Simulation summary

crystal  space group  system  method  remark  result  experiment
La3Si2N3O4  I-4m2  -  r2SCAN+D3(BJ)  -  hole mass (harmonic mean over directions) 1.061 m_e  -
SrCaHf2O6  I-42m  -1.2% biaxial strain in the (001) plane  PBEsol  -  hole mass (harmonic mean over directions) 0.863 m_e  -
MgCdHgSe3  P3m1  +1.6% biaxial strain in the (11-20) plane, other dimensions held  r2SCAN  -  hole mass (harmonic mean over directions) 0.194 m_e; energy relative to the unstrained cell 4.652 meV/atom; mean in-plane stress, positive in tension 1.703 GPa  -
Sb2GaP2As  Cm  -  PBE  doubtful: the gap is so narrow that the bands may be inverted  hole mass (harmonic mean over directions) 0.339 m_e  -
Zn6SSe3Te2  P3m1  under 3 GPa  PW91  -  hole mass (harmonic mean over directions) 0.235 m_e  -
ordered AlAs0.75Sb0.25  R3m  +3.6% biaxial strain parallel to (10-10), zero out-of-plane strain  PBE  -  hole mass (harmonic mean over directions) 0.217 m_e  -
Pb3ZrTi2O9  Pmm2  (001) biaxial strain, ε = +1%  GLLB-SC  doubtful  hole mass (harmonic mean over directions) 0.637 m_e  -
cubic perovskite strontium titanate  -  -  rSCAN  doubtful  hole mass (harmonic mean over directions) 1.156 m_e  -
SnGeSe2  Pmc21  +2% uniaxial strain along [100], other dimensions held  PBE  -  hole mass (harmonic mean over directions) 0.388 m_e  -
bismuth sulfide  -  sheet, biaxial strain ε_∥ = -2%  WC  -  hole mass (harmonic mean over directions) 0.870 m_e  -
GeTi3O8  P2/m  -  optB88-vdW  -  hole mass (harmonic mean over directions) 2.073 m_e  -
AlSb  F-43m  +1% biaxial strain in the (111) plane  r2SCAN+SOC  -  hole mass (harmonic mean over directions) 0.185 m_e; energy relative to the unstrained cell 2.209 meV/atom; mean in-plane stress, positive in tension 1.200 GPa  unstrained AlSb (zincblende, F-43m): hole mass 0.4 m_e (300 K)
ordered Ga0.75Al0.25P  P3m1  uniaxially strained by +2% along [0001], zero transverse strain  rSCAN  -  hole mass (harmonic mean over directions) 0.296 m_e; energy relative to the unstrained cell 4.812 meV/atom; uniaxial stress, positive in tension 3.783 GPa  -
BaSrHfTiO6  Pmmm  -1.5% uniaxial strain along [001]  PBE  -  hole mass (harmonic mean over directions) 1.314 m_e; energy relative to the unstrained cell 2.614 meV/atom; uniaxial stress, positive in tension -3.914 GPa  -
Ba3Ti2O7  Fmm2  (001) biaxial strain, ε = +2%  r2SCAN+rVV10  doubtful  hole mass (harmonic mean over directions) 1.504 m_e  -
HfSnSSe3  P3m1  -  LDA  -  hole mass (harmonic mean over directions) 0.564 m_e  -